Calculated properties

Calculations on CuGaSiSe₄ [#82] with r2SCAN yield a ρ of 4.86 g/cm3, an E_compound − E_competing phases of 8 meV/atom and an energy of cohesion of 3.62 eV per atom. Measurements on CuGaSiSe4 (tetragonal) find a density of 4.71 g/cm³ (calculated from X-ray cell).